Calculations on a surface Hf atom (bonded to 6 O, and to N of the adsorbate; 3.1 Å below the adsorbate-free surface's top heavy atom) beside intact adsorbed benzotriazole on amorphous HfO2 with 6.7 OH per nm² (coverage 0.84 per nm²) with PBEsol ΔSCF on r2SCAN+rVV10 geometries (remark: its lab check passed, but had no case like this; one small patch, and a learned potential made the glass; its calibration, in a metal, may not carry over; less sure for a transition metal in a compound) yield a Hf 4f7/2 binding energy (referenced to the vacuum level of the adsorbate-free surface, calibrated to one measured line) of 20.47 eV.